According to HSE06@PBE, the aluminum orthoniobate(010) surface in Cmmm (6.5 Å film) has a CBM depth below vacuum of 3.36 eV.
According to PW91, an isolated sheet of lead monoselenide in Cmcm (2 layers) has a CBM depth below vacuum of 3.41 eV. Measurements on PbSe (Fm-3m) find an electron affinity of 4.2 eV.
According to hybrid DFT (HSE06), the rock-salt sodium hydride(110) surface (6.8 Å film) has a CBM depth below vacuum of 1.10 eV.
According to DFT (PBEsol), the PbFCl-type SrFBr(100) surface (4.2 Å film) has a CBM depth below vacuum of 2.25 eV.
At the DFT (PBEsol) level, the ScAlN$_{2}$(11$\bar{2}$0) surface in P3m1 (10.0 Å film) shows a CBM depth below vacuum of 2.08 eV.
At the DFT (PBEsol) level, the (010) surface of CsGaSe3 in P21/c (12.8 Å film) shows a CBM depth below vacuum of 2.49 eV.
At the DFT (PBE) level, a slab cut parallel to the (110) plane of zinc telluride (about 9 Å thick, with S for the outermost Te) shows a CBM depth below vacuum of 4.38 eV.
At the DFT-LDA level, the Cd$_{2}$SeTe(11$\bar{2}$0) surface in P3m1 (8.9 Å film) shows a CBM depth below vacuum of 4.17 eV.
According to HSE06@PBE, an isolated sheet of In$_{4}$Se$_{3}$S in C2/m (1 layer) (remark: doubtful) has a CBM depth below vacuum of 4.15 eV.
At the DFT (PBEsol) level, the magnesium metavanadate(010) surface in C2/m (3.5 Å film) shows a CBM depth below vacuum of 4.90 eV.
According to r2SCAN+D4, an isolated sheet of anhydrous lithium hydroxide in P4/nmm (3 layers) has a CBM depth below vacuum of 0.60 eV.
According to revPBE+D3(BJ), an isolated sheet of portlandite CaH$_{2}$O$_{2}$ (1 layer) has a CBM depth below vacuum of 1.10 eV.